Within DFT-r2SCAN, alpha-tin monoselenide (space group Pnma, orthorhombic) is found to have a calculated band-gap energy of 0.39 eV. When it is measured, the band gap is 0.9 eV (orthorhombic).
tetragonal VH₂ (vanadium dihydride) (space group I4/mmm, tetragonal) was studied in DFT-r2SCAN, where its calculated band-gap energy equals 0.00 eV.
the (0001) trigonal MgSi₇C₇ surface (space group P3m1, trigonal) was studied in DFT-r2SCAN (remark: may be polar), where its γ_surf equals 1.90 J m⁻².
Within DFT-r2SCAN, rhombohedral Cd₆TeO₆F₆ (space group R3̄, rhombohedral) is found to have an E_f of -1.86 eV atom⁻¹.
monoclinic Ru₂Ca₂O₇ (space group P2₁, monoclinic) was studied in r²SCAN, with HSE06's ε∞, where its total (electronic + ionic) dielectric constant equals 28.4.
orthorhombic Al₂ScN₃ (space group Cmc2₁, orthorhombic) was studied in DFT-r2SCAN, where its bulk modulus equals 185 GPa.
Within r²SCAN+U, GaVO4 (space group Pmn21) is found to have a theoretical density of 5.06 g/cm³.
Within phonons alone in r²SCAN, at 300 K, trigonal ZrCa₂N₂ (space group P3̄m1, trigonal) (spin-orbit: if heavy) is found to have a resistivity due to phonon scattering at 300 K, calculated with the r2SCAN functional and any correction for spin-orbit interaction of 15.67 μΩ-cm and a r2SCAN electron mean free path at 300 K, including any spin-orbit correction of 15.2 nm.
Within Boltzmann equation in r²SCAN+U, ZnFeO2 (space group P-4m2) (temperature: 300) is found to have a mean relative phonon linewidth at 300 K (r2SCAN+U) of 2.6 % and a relative contribution of phonon coherences to the lattice thermal conductivity at 300 K (BTE, r2SCAN+U) of 1.86 %.
Within DFT-HSE06, trigonal WTiZnO₆ (space group P3, trigonal) is found to have a calculated band-gap energy of 4.65 eV.
Within r²SCAN+U, CoGaB2O6 (space group C2/c) is found to have an E_f of -2.14 eV atom⁻¹.
Within DFT-r2SCAN, monoclinic Sn₂Pt₂SeS (space group P2₁, monoclinic) is found to have an E_f of -0.64 eV atom⁻¹.
Within DFT-r2SCAN, the (112) surface of Si16BC14N (space group Pmm2) (remark: may be polar) is found to have a γ_surf of 3.05 J m⁻².
trigonal ZrGe₂O₆ (space group P3̄1m, trigonal) (temperature: 300) was studied in DFT-r2SCAN, where its lattice thermal conductivity κL in the c direction at 300 K from the phonon BTE with the r2SCAN functional equals 15.90 W m⁻¹ K⁻¹.
Ba2PbTi4SnO12 (space group Pmm2) was studied in DD-r²SCANH with spin-orbit coupling, where its calculated band-gap energy equals 3.12 eV.
monoclinic V₄Al₂O₁₃ (space group C2/m, monoclinic) was studied in r²SCAN+U (remark: without LO-TO splitting), where its top zone-centre optical mode equals 1052 1/cm.